Simulation summary

With LDA, we obtain for a neutral Se-on-S antisite (site 1 of 3) in NbWS3Se (space group P3m1) (24-atom cell, from the pure elements) (remark: doubtful: it includes the strain energy of another functional's geometry) an energy of formation of 0.51 eV. With PBEsol, we obtain for a neutral Ge vacancy in GeSiO4 (space group Cmmm) (under +2% of biaxial strain in the (001) plane ({001} on the underlying tetragonal axes), 24-atom cell, from the pure elements) an energy of formation of 10.76 eV. Calculations on a neutral Al vacancy (site 2 of 3) in GaAlN2 (space group P3m1) (48-atom cell, from the pure elements) with PBEsol yield an energy of formation of 9.13 eV. Calculations on a neutral C-site vacancy (VC) (site 3 of 6) in rhombohedral C3Si2 (space group R3m, no. 160) (Si-rich environment, 40 atoms per supercell) with PBE (remark: doubtful: it includes the strain energy of another functional's geometry) yield an energy of formation of 1.54 eV. With r²SCAN, we obtain for a neutral Co-on-Pt antisite (next to 2 Co, 2 Pt and 6 Si) in CoPt2NiSi4 (space group Pm) (32-atom cell, from the pure elements) an energy of formation of 0.68 eV. With SevenNet-0 (machine-learned potential), we obtain for a neutral O-site vacancy (VO) (site 3 of 5) in monoclinic TiSc2SiO7 (space group Cm, no. 8) (33 atoms per supercell, pure elements as reference) an energy of formation of 5.88 eV. With r2SCAN+D3(BJ)-ATM, we obtain for a neutral Hf antisite on the Ti site (HfTi) (next to 3 N and 3 O) in orthorhombic Ti3Hf3N4O6 (space group Amm2, no. 38) (48 atoms per supercell, pure elements as reference) (remark: doubtful: it includes the strain energy of another functional's geometry) an energy of formation of -1.13 eV. Calculations on a neutral Ge interstitial in zinc-blende SiGe (space group F-43m) (54-atom cell, Ge-rich) with PBE yield an energy of formation of 3.29 eV. With PBE, we obtain for a neutral P-on-Ti antisite in TiAgZn3P4 (space group P-43m) (36-atom cell, from the pure elements) an energy of formation of 1.03 eV. With r²SCAN, we obtain for a neutral Au-site vacancy (VAu) in C15 BiAu2 (Au-rich environment, 24 atoms per supercell) an energy of formation of 0.60 eV. With MACE-MPA-0+D3(BJ) (machine-learned potential), we obtain for a neutral Cu-site vacancy (VCu) in tetragonal Al2AgCuSe4 (space group I-4, no. 82) (32 atoms per supercell, pure elements as reference) an energy of formation of -0.07 eV. With PBEsol, we obtain for a neutral Se-site vacancy (VSe) in monoclinic ZrHfSe2Te2 (space group P2/m, no. 10) (24 atoms per supercell, pure elements as reference) an energy of formation of 2.86 eV. With MACE-MPA-0 (machine-learned potential), we obtain for a neutral Al antisite on the Ga site (AlGa) (site 2 of 2) in monoclinic ordered Ga0.4Al0.6Sb (space group Cm, no. 8) (30 atoms per supercell, pure elements as reference) an energy of formation of 0.00 eV. Calculations on a neutral Ga vacancy in 2H-CuGaO2 (space group P63/mmc) (32-atom cell, from the pure elements) with SevenNet-l3i5 (machine-learned potential) yield an energy of formation of 6.21 eV. With r²SCAN, we obtain for a neutral H interstitial in rock-salt SnSb (space group Fm-3m) (32-atom cell, Sb-rich) an energy of formation of 0.89 eV. With r2SCAN+rVV10, we obtain for a neutral In antisite on the Al site (InAl) in rhombohedral ordered Al0.5In0.5N (space group R-3m, no. 166) (28 atoms per supercell, pure elements as reference) (remark: doubtful: it includes the strain energy of another functional's geometry) an energy of formation of 3.32 eV.